Simulation summary

formula & space group & theory & computed band gap Eg [eV] & observed \\
\hline
MgZnO2 & Pna2_1, no. 33 & HSE06 & 3.9 & Mg0.5Zn0.5O (alloy): band gap 4.5 eV (film) \\
Zn7Be24GeTe32 & R3m & r2SCANh & 2.3 & - \\
Ga2O3 (gallia) & Cmc2_1, no. 36 & HSE06 & 4.3 & Ga2O3 (C2/m): band gap 4.9 eV (direct) \\
BaCaTe2 & R-3m & HSE06 & 2.1 & - \\
MgRhSi & Pnma, no. 62 & r²SCAN & 0.0 & - \\
manganese aluminum oxide spinel & - & r2SCAN+U & 3.7 & - \\
BaHf12P15 & P-62m & r²SCAN & 0.0 & - \\
Ca7Cd2Se3S6 & P-3m1, no. 164 & an optimally tuned hybrid with spin-orbit coupling & 2.3 & - \\